bare (110)-oriented tungsten surface, surface W atom (bonded to H and 10 W, and to C of the adsorbate; level with the adsorbate-free surface's top heavy atom; one of 3 alike) beside reacted AlEt3 (split into C2H5Al (on W) and 2 × C2H5 (on W)), surface coverage 0.88 nm⁻²; r2SCAN+rVV10 (remark: other products may be lower); W–H bond length 2.05 Å; shortest W-W bond distance 2.68 Å; upper end of the W–W bond-length range 3.19 Å; surface–adsorbate W–C bond length 2.36 Å